ωB97M-V//ωB97X-D3(BJ) predicts that gaseous Hf(SiH3)Cl3 (name: trichloro(silyl)hafnium) has a Hf 5d weight in the excess-electron MO of the relaxed anion of 68 %, a Hf 6s weight in the excess-electron MO of the relaxed anion of 8 %, a Cl 3p weight in the excess-electron MO of the relaxed anion of 8 %, a proportion of the added electron's orbital lying outside the occupied shells of the free atoms at the optimized anion geometry of 11 % and an RMS radius of the excess-electron orbital in the relaxed anion of 1.8 angstrom. r2SCAN meta-GGA predicts that a B–As defect pair (BSi–AsSi) in low quartz (silica) (charge 0, atom: B with 4 O at 1.42 to 1.71 Å, part of the defect) has a ground-state partial charge on boron from Bader analysis of 2.42 e.